{"formula": "ZnI⁻ formation by electron attachment to gas-phase ZnFI with loss of a neutral fluorine atom", "xc": "PBE0-D3(BJ)//ωB97X-D3(BJ)", "remark": "not checked against measurements", "thermodynamic threshold (T = 0 K) [eV]": 2.69}
{"formula": "the gas-phase dissociative ionization e⁻ + i-C3F7OCH3 → CH3OC(CF3)2 + F⁺ + 2 e⁻", "case": "parent molecule: heptafluoroisopropyl methyl ether", "xc": "r2SCAN-D4//ωB97X-D3(BJ)", "thermodynamic threshold (T = 0 K) [eV]": 22.10}
{"formula": "the gas-phase dissociative ionization e⁻ + Ag(PMe3) → Ag + PMe3⁺ + 2 e⁻", "xc": "ωB97M-V//ωB97X-D3(BJ)", "remark": "not checked against measurements", "thermodynamic threshold (T = 0 K) [eV]": 8.25}
{"formula": "IrH2⁻ formation by electron attachment to gas-phase Ir(O)H2 with loss of a neutral oxygen atom", "xc": "ωB97M-V//ωB97X-D3(BJ)", "remark": "not checked against measurements; a ground state's spin is unsure", "thermodynamic threshold (T = 0 K) [eV]": 3.68}
{"formula": "InCl(NiPr2)⁺ + Cl + 2e⁻ channel in electron ionization of gaseous InCl2(NiPr2)", "xc": "PBE0-D3(BJ)//ωB97X-D3(BJ)", "remark": "not checked against measurements", "thermodynamic threshold (T = 0 K) [eV]": 10.37}
{"formula": "the gas-phase dissociative electron attachment e⁻ + BHCl2 → BCl2 + H⁻", "xc": "CCSD(T)//ωB97X-D3(BJ)", "remark": "not checked against measurements", "thermodynamic threshold (T = 0 K) [eV]": 3.74}
{"formula": "gas-phase ion-pair formation e⁻ + BMeCl2 → BMeCl⁺ + Cl⁻ + e⁻", "xc": "ωB97M-V//ωB97X-D3(BJ)", "remark": "not checked against measurements", "thermodynamic threshold (T = 0 K) [eV]": 8.23}
{"formula": "the gas-phase dissociative electron attachment e⁻ + SnCl2(NEt2) → SnCl(NEt2)⁻ + Cl", "xc": "r2SCAN-D4//ωB97X-D3(BJ)", "remark": "not checked against measurements", "thermodynamic threshold (T = 0 K) [eV]": 1.54}